Ru(cod)(CO)3 adsorbed on Ru(0001) precovered with 7.5 NH per nm², 1.59 nm² cell, cod: 1,5-cyclooctadiene; rev-vdW-DF2 (remark: this method missed its lab check on clean surfaces; it may split as it lands; the layer has a lower arrangement that the search missed); adsorption energy (negative if bound) -3.17 eV
Ti(NMe2)4 adsorbed on GaN(0001), with OH on three in four of the top Ga atoms and H2O on the rest, molecular adsorption, coverage 0.95 nm⁻²; HSE06-D3//r²SCAN+rVV10 (remark: not checked against measurements; the slab has an unscreened polarization field; the surface is metastable, as it has a lower form; at best metastable, as a reacted form is lower in r2SCAN+rVV10); adsorption energy (negative if bound) -0.79 eV
Zr(NEtMe)4 adsorbed on bare β-Si3N4(0001), molecular adsorption, coverage 0.67 nm⁻²; ωB97M-V//r²SCAN+rVV10 (remark: not checked against measurements; partly dissociated, with a bond stretched by over 18%; the surface is metastable, as it has a lower form); adsorption energy (negative if bound) -8.95 eV
MgCp2 adsorbed on bare monoclinic HfO2(-111), molecular adsorption, coverage 0.76 nm⁻²; r²SCAN+rVV10 (remark: not checked against measurements; partly dissociated, with a bond stretched by over 18%); adsorption energy (negative if bound) -2.56 eV
H2O adsorbed on Mo(321) precovered with 7.2 Cl per nm², 1.11 nm² cell; rev-vdW-DF2 (remark: this method missed its lab check on clean surfaces); adsorption energy (negative if bound) -0.68 eV; change in adsorption energy from the clean surface (positive if weaker) 0.17 eV